[rev-vdW-DF2] P* on Al-terminated Ni2Al3(10-11) (* = surface-bound atom): shortest P-Al distance (adsorbate P, surface Al) = 2.41 angstrom